DFT results

Ga2SSe2 (Imm2), substitutional As on the Se site (AsSe), 1 out of 18 by DFT-LDA (remark: doubtful: it includes the strain energy of another functional's geometry) → substitution energy 1.57 eV
MnPdP (100) surface (P4/nmm), 3.6 Å thick by HSE12s (remark: doubtful) → average DOS within approximately ±0.2 eV of the Fermi level 0.156 states/eV per atom
HfZrCN (P3m1), substitutional S on the N site (SN) (site 1 of 3), 1 out of 9 by r2SCAN+D3(BJ)-ATM → substitution energy 1.88 eV
V3Te (Pm-3n), substitutional Se on the Te site (Se(Te)), 1 out of 8 by MS-B86bl → average DOS within approximately ±0.4 eV of the Fermi level 0.620 states/eV per atom
Ni2Zn2Ge (10-10) surface (P-3m1), 6.8 Å thick by GGA-PBEsol → theoretical bandgap energy 0.00 eV
MgZnS2 (Pmc21), (010) surface, 20.3 Å film by sX-LDA → ionisation energy 6.85 eV
RhPd2Cu5 (I4/mmm) by HSE → average DOS within approximately ±0.2 eV of the Fermi level 0.400 states/eV per atom
AlBiSe (P2_1/m), 2D sheet, 1 monolayer by rVV10 → energy of cleavage 0.32 J m-2
Y4CNS2 (P-3m1), neutral S-on-C antisite defect (SC), 32-atom cell, chemical potentials of the pure elements by r²SCAN → E_f -2.62 eV
Co2P (dicobalt phosphide) (Cm) by r²SCAN → unit-cell edge length a 8.852 Å, b 9.832 Å, c 6.640 Å
Cd2Zn2S3Se (R3m) by r2SCAN+D4 → electron effective mass m* 0.16 m_0
NaGaAs (C2/m), neutral Ga-on-As antisite defect (GaAs), calculated in a cell of 36 atoms by HSE → theoretical energy gap between occupied and unoccupied states 0.000 eV
CaSnP2O8 (C2/m) by HSE → unit-cell edge length a 8.069 Å, b 5.271 Å, c 7.220 Å
NbRhCuIn (F-43m) by vdW-DF-cx (remark: doubtful: the gap is so narrow that the bands may be crossed or inverted) → theoretical minimum direct energy gap 0.777 eV
Pt5Ge2 (100) surface (C2/c), 10.7 Å thick by HSE (remark: doubtful: it includes the strain energy of another functional's geometry) → γ_surf 1.09 J m-2
Sr4SbTe3 (Pm-3m), substitutional Bi on the Sb site (BiSb), 1 out of 4 by GGA-PBEsol → substitution energy 0.21 eV